First-principles data

When InAlP2 (P-4m2) with C on 6.25% of the In sites (6.8×10²⁰ cm⁻³) (ordered alloy, periodic array of neutral dopants, at the undoped r2SCAN lattice, site symmetry m, no spin-orbit coupling) is calculated with DFT-r2SCAN (remark: not checked against measurements; another form is close in energy, and other methods may prefer it), the C-projected weight of the conduction-band edge is 1.3 % and the energy of the minority-spin conduction band edge relative to the majority-spin edge is -0.012 eV.